Calculated properties

Compound	Symmetry	Method	Remark	Density of states within about 0.2 eV of the Fermi energy [states/eV per atom]
MnGa<sub>2</sub>Al<sub>6</sub>	P-62m, #189	BLYP	doubtful	0.314